crystal, space group, system, functional, average DOS within approximately ±0.2 eV of the Fermi level [states/eV per atom], average band velocity magnitude at E_F [10⁵ m/s], elastic constant C11 [GPa], elastic constant C12 [GPa], elastic constant C13 [GPa], elastic constant C33 [GPa]
InSe, P63/mmc, started as wurtzite, r²SCAN+D3(BJ), 0.479, 6.224, 37.74, 55.18, 26.40, 113.2